First-principles data

crystal; case; method; remark; activation energy from the adsorbed reactant [eV]
reaction Ru(CH3C(O)CHC(CH2)O)(acac)* → Ru(acac)* + CH3C(O)CHC(CH2)O* on Al/Ru-terminated RuAl(110); acac: acetylacetonate; rev-vdW-DF2; "this method missed its lab check; DFT didn't follow the whole path"; 1.33